Pt3ZnGa2 [P4/mmm] by vdW-DF => average DOS within approximately ±0.2 eV of the Fermi level 0.290 states/eV per atom
InAs [#129] by MS-PBEl (remark: doubtful) => average DOS within approximately ±0.2 eV of the Fermi level 0.230 states/eV per atom
ordered Ta₀.₅Nb₀.₅Mo [#123] by WC => average DOS within approximately ±0.2 eV of the Fermi level 0.593 states/eV per atom, average Fermi velocity 7.408 10⁵ m/s
BaAsF [Cmcm], +2% biaxial strain in the (001) plane by DFT-PBEsol (remark: doubtful) => average DOS within approximately ±0.2 eV of the Fermi level 0.167 states/eV per atom
HfVTi2N4 [Cmmm] by DFT-HSE06 (remark: doubtful: the k-mesh, or the interpolation on it, may be too coarse) => average DOS within approximately ±0.2 eV of the Fermi level 0.349 states/eV per atom
Hf₆NiGa₂ [#189] by DFT-HSE06 => average DOS within approximately ±0.2 eV of the Fermi level 0.650 states/eV per atom, polycrystalline shear modulus in the Voigt-Reuss-Hill approximation 79.75 GPa, VRH-averaged elastic modulus E 198.3 GPa, C11 227.6 GPa, C12 87.25 GPa, C13 76.98 GPa
ScZnGaAl [Pmmm] by WC+SOC => average DOS within approximately ±0.2 eV of the Fermi level 0.306 states/eV per atom, average Fermi velocity 7.515 10⁵ m/s
VAgGa [#129] by AM05 => average DOS within approximately ±0.2 eV of the Fermi level 0.492 states/eV per atom
AuCoSe₂ [#194] by r2SCAN+rVV10 => average DOS within approximately ±0.2 eV of the Fermi level 0.110 states/eV per atom
Ge2Si2C [R3m], +2.4% biaxial strain in the (0001) plane by DFT-PBEsol => average DOS within approximately ±0.2 eV of the Fermi level 0.135 states/eV per atom, strain energy per atom 9.871 meV per atom, average in-plane stress (tensile positive) 4.004 GPa
CaRu₃B₂ [#191], on the lattice of CaCo3B2 by DFT-HSE06 => average DOS within approximately ±0.2 eV of the Fermi level 0.528 states/eV per atom
WCu₅ [#155], on the lattice of WPt5 by DFT-HSE06 (remark: doubtful: the cells may be in different spin or electronic states, so their differences needn't come from the stated change) => average DOS within approximately ±0.2 eV of the Fermi level 0.365 states/eV per atom
BaPt₂Li₄ [#139], on the lattice of BaPt2Au4 by vdW-DF-cx => average DOS within approximately ±0.2 eV of the Fermi level 0.601 states/eV per atom
2H-Ag, +4.5% shear strain between [0001] and [11-20] by DFT (LDA) => average DOS within approximately ±0.2 eV of the Fermi level 0.277 states/eV per atom, average Fermi velocity 13.18 10⁵ m/s, strain energy per atom 2.146 meV per atom, shearing stress 1.242 GPa
B1 InP, -0.5% biaxial strain in the (110) plane by DFT-r2SCAN => average DOS within approximately ±0.2 eV of the Fermi level 0.500 states/eV per atom, average Fermi velocity 7.065 10⁵ m/s, strain energy per atom 0.530 meV per atom, average in-plane stress (tensile positive) -0.811 GPa
LuPb [Cmcm], on the lattice of ScPb by r2SCAN+SOC => average DOS within approximately ±0.2 eV of the Fermi level 0.446 states/eV per atom, average Fermi velocity 5.530 10⁵ m/s
EuPd2Pt2Ag [Imm2] by WC => average DOS within approximately ±0.2 eV of the Fermi level 2.147 states/eV per atom, spin polarization near the Fermi level 65.90 %, maximum atom-resolved spin moment 6.517 μB
LaMo₂B₂N [#139] by LAK => average DOS within approximately ±0.2 eV of the Fermi level 0.321 states/eV per atom
ZrPtCu₂ [#123] by DFT-HSE06 => average DOS within approximately ±0.2 eV of the Fermi level 0.804 states/eV per atom
GaH3 [Immm], on the lattice of AlH3 by r2SCAN+D3(BJ) => average DOS within approximately ±0.2 eV of the Fermi level 0.095 states/eV per atom
L21 TiAu₂In by DFT (LDA) (remark: doubtful: the average over energy may be far from the value at the Fermi level itself, and can even change the other way) => average DOS within approximately ±0.2 eV of the Fermi level 0.595 states/eV per atom
Co₄CuAgAl₂ [#65], +4.5% biaxial strain in the (001) plane by WC => average DOS within approximately ±0.2 eV of the Fermi level 1.255 states/eV per atom, spin polarization near the Fermi level -74.97 %, maximum atom-resolved spin moment 1.208 μB, strain energy per atom 34.91 meV per atom, average in-plane stress (tensile positive) 9.932 GPa
HfCu₂Al [#194], on the lattice of TiCu2Al by LDA (VWN) => average DOS within approximately ±0.2 eV of the Fermi level 0.302 states/eV per atom
Hf₃Ir₂Cu [#123] by DFT-r2SCAN => average DOS within approximately ±0.2 eV of the Fermi level 0.624 states/eV per atom